Computed values

compound & symmetry & case & method & remark & result & expt. \\
\hline
ScPt5Si & P4/mmm & neutral Pt interstitial, 28-atom cell & TM & - & D(E) averaged from about 0.4 eV below to about 0.4 eV above E$_{F}$ 0.415 states/eV per atom & - \\
F$_{5}$OTiTl$_{3}$ & P1 & substitutional zirconium on the titanium site, substitution level 1/4 & PBEsol & - & substitution energy E$_{sub}$ -0.86 eV & - \\
Cd$_{2}$Hg$_{2}$S$_{5}$Zn & I-4m2 & - & SevenNet-l3i5+D3(BJ) (machine-learned potential) & - & elastic constant C$_{44}$ 19.92 GPa; ν$_{VRH}$ 0.392; isotropic aggregate V$_{P}$ 3.676 km s⁻¹; transverse wave speed c$_{T}$ in a polycrystalline solid 1.551 km s⁻¹; Debye temperature from elastic constants 180.3 K & - \\
Pt3TeS3Se2 & P3m1 & O substituting for S (site 1 of 3), 1 in 12 & r²SCAN+D3(BJ) & - & D(E) averaged from about 0.4 eV below to about 0.4 eV above E$_{F}$ 0.164 states/eV per atom & - \\
SbTiV$_{2}$ & P4$_{2}$/mmc & neutral vacancy on the vanadium sublattice, 32-atom host supercell & r²SCAN & - & average displacement of first-nearest-neighbor atoms away from the defect site 0.033 Å; max. displacement of host atoms 0.112 Å & - \\
cubic CNb & - & - & PET-OMat-S (machine-learned potential) & - & Voigt–Reuss–Hill shear modulus 149.9 GPa; Hill-averaged Young's modulus 382.3 GPa; elastic constant C$_{11}$ 582.1 GPa; elastic constant C$_{12}$ 134.0 GPa; elastic constant C$_{44}$ 113.9 GPa; ν$_{VRH}$ 0.275 & shear modulus 188 GPa (B1, 300 K), Young's modulus 580 GPa, C11 620 GPa (rock salt, single crystal), C12 200 GPa (rock salt, single crystal), C44 150 GPa (rock salt, single crystal), Poisson's ratio 0.21 (fcc) \\
AgCa$_{6}$Cu$_{14}$MgZn$_{2}$ & R3m & - & PET-OMAD-S (machine-learned potential) & - & Voigt–Reuss–Hill shear modulus 28.77 GPa; Hill-averaged Young's modulus 76.41 GPa; highest zone-center phonon frequency of the computed cell 282.9 1/cm; mixing energy relative to Ca$_{3}$Cu$_{7}$MgZn and Ca$_{3}$Cu$_{7}$ZnAg in the R-3m structure -4.138 meV/atom; ν$_{VRH}$ 0.328; isotropic aggregate V$_{P}$ 4.367 km s⁻¹ & - \\
(010) Ge$_{4}$S$_{2}$SeTe surface & P2$_{1}$/m & t$_{film}$ = 7.8 Å & HSE06 & - & calculated bandgap energy 1.03 eV & - \\
Ba2SnBi2 & Immm & (010) surface, 11.1 Å film & r²SCAN+D3(BJ) & doubtful: it includes the strain energy of another functional's geometry & surface energy γ 0.51 J m-2 & - \\
CCrMoN & P3m1 & - & MACE-MPA-0 (machine-learned potential) & - & elastic constant C$_{44}$ 142.2 GPa; ν$_{VRH}$ 0.312; isotropic aggregate V$_{P}$ 8.602 km s⁻¹; transverse wave speed c$_{T}$ in a polycrystalline solid 4.494 km s⁻¹; Debye temperature from elastic constants 713.9 K & - \\
CdO$_{3}$Sn & R3c & - & SevenNet-0 (machine-learned potential) & - & average volume per atom 13.0 Å3/atom & - \\
(100) AsNbOY surface & P4/nmm & t$_{film}$ = 3.9 Å & r²SCAN & - & surface energy γ 1.40 J m-2 & - \\